Calculated properties

Calculations on Fe₇Si (iron silicide) [Pm3̄] (u: 7.6, double counting: fixed, bands: pbesol, kelvin: 600) with PBEsol+DMFT at 600 K with U = 7.6 eV and a fixed double counting yield a magnetic ions' share of the states at the poorer edge of the gap by DMFT, taken as 0 if there is no gap or a wide band sets it of 0.00 %.

With PBEsol+DMFT at 600 K, we obtain for Sr₈Mo₈O₂₃ (strontium molybdenum oxide) [I4/mmm] (double counting: following, bands: pbesol, kelvin: 600) a magnetic ions' share of the states at the poorer edge of the gap by DMFT, taken as 0 if there is no gap or a wide band sets it of 0.00 %.

With r2SCAN+DMFT at 600 K with a fixed double counting, we obtain for Fe₈Ge₂Si₉ [P4/mmm] (double counting: fixed, bands: r2scan, kelvin: 600) a magnetic ions' share of the states at the poorer edge of the gap by DMFT, taken as 0 if there is no gap or a wide band sets it of 0.00 %.

With PBEsol+DMFT at 600 K with a fixed double counting, we obtain for Ti₁₃Mn₅Cu₆O₄ (titanium manganese copper oxide) [R3̄m] (double counting: fixed, bands: pbesol, kelvin: 600) a magnetic ions' share of the states at the poorer edge of the gap by DMFT, taken as 0 if there is no gap or a wide band sets it of 0.00 %.